| Formula | Symmetry | Case | Theory | Result |
|---|---|---|---|---|
| Hf2ZrC3 | P2/m, no. 10 | C-site B (site 1 of 4), with 16.7% boron | rSCAN | DOS within ~0.4 eV of E_F 0.214 states/eV per atom |
| TaNb3N4 | C2 | - | PBEsol | shear sound speed (polycrystalline) 5.038 km/s; Debye characteristic temperature from elastic data 752.8 K |